DFT results

## amorphous Ga-Zn mixed oxide with a molar Ga-to-Zn ratio of 1:5, Zn atom (bonded to 4 O; to 5 O without the defect; 2.37 Å from the defect) at an O vacancy holding one H (charge -1; as H on metal; the missing O was bonded to 4 Zn; nearest metals Zn at 1.6 Å, Zn at 1.8 Å, Zn at 1.8 Å, Zn at 2.5 Å and Zn at 3.4 Å)
r²SCAN results
remark: not checked against measurements; a learned potential made the glass; metals trap two of the electrons, and in HSE06 such forms are almost never as stable as charge +1; without the cell's charged background, about 0.2 eV higher per unit of positive charge; with the core hole its sign may differ
initial-state ΔBE(Zn 1s) vs. the Zn mean in the defect-free film: -0.05 eV
defect-induced initial-state shift in the Zn 1s binding energy of the same atom: 0.14 eV

## amorphous Ga-Zn mixed oxide with a molar Ga-to-Zn ratio of 1:2, Zn atom (bonded to 4 O; 2.44 Å from the defect) at interstitial H (charge -1; as a hydroxyl; nearest metals Zn at 2.4 Å, Zn at 2.4 Å, Ga at 2.5 Å, Zn at 2.9 Å and Zn at 3.1 Å)
r²SCAN results
remark: not checked against measurements; a learned potential made the glass; metals trap two of the electrons, and in HSE06 such forms are almost never as stable as charge +1; includes a lasting rearrangement of the glass; without the cell's charged background, about 0.2 eV higher per unit of positive charge; with the core hole its sign may differ
initial-state ΔBE(Zn 1s) vs. the Zn mean in the defect-free film: -0.08 eV
defect-induced initial-state shift in the Zn 1s binding energy of the same atom: -0.06 eV

## amorphous In-Zn mixed oxide with a molar In-to-Zn ratio of 1:2, Zn atom (bonded to 4 O; 2.98 Å from the defect) at an O vacancy holding one H (charge -1; as H on metal; the missing O was bonded to 2 In and 2 Zn; nearest metals Zn at 1.9 Å, In at 1.9 Å, Zn at 2.4 Å, In at 2.6 Å and Zn at 3.0 Å)
r²SCAN results
remark: not checked against measurements; a learned potential made the glass; it may ionize in a larger cell; metals trap two of the electrons, and in HSE06 such forms are almost never as stable as charge +1; without the cell's charged background, about 0.2 eV higher per unit of positive charge; with the core hole its sign may differ
initial-state ΔBE(Zn 1s) vs. the Zn mean in the defect-free film: 0.12 eV
defect-induced initial-state shift in the Zn 1s binding energy of the same atom: 0.11 eV

## InGaZnO4 (amorphous, low density, 4.75 g/cm³), Zn atom (bonded to 3 O; to 5 O without the defect; 2.56 Å from the defect) at an O vacancy holding two H (charge 0; as two H on metals; the missing O was bonded to 2 In, 1 Ga and 1 Zn; nearest metals In at 2.0 Å, Ga at 2.3 Å, Zn at 2.6 Å, In at 2.6 Å and Zn at 3.5 Å)
r²SCAN results
remark: not checked against measurements; a learned potential made the glass; includes a lasting rearrangement of the glass; with the core hole its sign may differ
initial-state ΔBE(Zn 1s) vs. the Zn mean in the defect-free film: 0.87 eV
defect-induced initial-state shift in the Zn 1s binding energy of the same atom: 0.82 eV